Simulation summary

Te2 Ti1 (space group Fd3̄m, No. 227) by HSEsol -> mean density of states in a window of roughly ±0.4 eV centred on E_F 0.266 states/eV per atom
Al2 O9 Sr3 Ti1 (space group P3̄m1, No. 164), under biaxial strain of +1% in the (0001) plane, other dimensions fixed by rSCAN -> mean density of states in a window of roughly ±0.4 eV centred on E_F 0.547 states/eV per atom
Cr1 Fe2 Ir9 (space group P3̄m1, No. 164) by vdW-DF-cx -> mean density of states in a window of roughly ±0.4 eV centred on E_F 1.071 states/eV per atom, spin polarization near the Fermi level 19.88 %, max. atomic spin moment m_s 2.705 μB
C2 N1 Ti1 V2 (space group C2, No. 5) by r²SCAN -> mean density of states in a window of roughly ±0.4 eV centred on E_F 0.544 states/eV per atom, maximum phonon frequency at Γ (simulation cell) 731.0 1/cm, mixing enthalpy with respect to Immm Ti₃C₂N and Immm V₃C₂N 15.53 meV/atom
Nd1 Pt3 Rh2 (space group Cmmm, No. 65) by r²SCAN (remark: doubtful) -> mean density of states in a window of roughly ±0.4 eV centred on E_F 1.189 states/eV per atom
Ag1 Pd2 Sn1 (space group P4/mmm, No. 123) by rSCAN -> mean density of states in a window of roughly ±0.4 eV centred on E_F 0.421 states/eV per atom
Cr1 Nb10 Re1 (space group I4/mmm, No. 139) by DFT-LDA -> mean density of states in a window of roughly ±0.4 eV centred on E_F 1.113 states/eV per atom
Co2 Ge2 Yb1 (space group I4/mmm, No. 139) by BEEF-vdW -> mean density of states in a window of roughly ±0.4 eV centred on E_F 0.567 states/eV per atom
Al3 Cu2 Sn1 (space group Fmm2, No. 42) by r²SCAN -> mean density of states in a window of roughly ±0.4 eV centred on E_F 0.260 states/eV per atom, maximum phonon frequency at Γ (simulation cell) 284.4 1/cm, mixing enthalpy with respect to I4/mcm Al₂Cu and I4/mcm Sn₂Cu 50.67 meV/atom
RhSn2 (space group I4/mcm) by r²SCAN (remark: doubtful) -> mean density of states in a window of roughly ±0.4 eV centred on E_F 0.381 states/eV per atom
Fe1 Tl3 (space group P4₂/mnm, No. 136) by GGA-PBEsol -> mean density of states in a window of roughly ±0.4 eV centred on E_F 0.548 states/eV per atom, spin polarization near the Fermi level 0.79 %, max. atomic spin moment m_s 2.229 μB
Co1 Ge2 (space group Cmce, No. 64), [001]–[100] shear strain: +1.8% by AM05 -> mean density of states in a window of roughly ±0.4 eV centred on E_F 0.456 states/eV per atom